According to DFT-HSE06, Mg12AuIn3 in P4/mmm has a density of states within about 0.4 eV of the Fermi level of 0.381 states/eV per atom. According to r2SCAN+SOC, LiAl2Pt3Pd6 in C2/m has an energy of formation of -0.53 eV/atom. According to AM05, In in I4/mmm has a density of states within about 0.4 eV of the Fermi level of 0.488 states/eV per atom. At the PET-OMat-S (machine-learned potential) level, neutral antisite As on the In sublattice (As_In) in Ga3InAs4 in Pm, monoclinic (32-atom cell, from the pure elements) shows a defect formation energy of 1.43 eV.